Simulation summary

monoclinic LiAcIrO₅ (C2/c, monoclinic); DFT-r2SCAN; energy above the hull (EAH) 10 meV atom⁻¹; cohesive energy 5.31 eV/atom; density 8.20 g/cm3; formation energy per atom including spin-orbit coupling -2.018 eV/atom
ilmenite-type manganese metagermanate; r²SCAN+U; m* of holes parallel to the (001) plane 10 m_e; hole mass parallel to the c-axis 1.6 m_e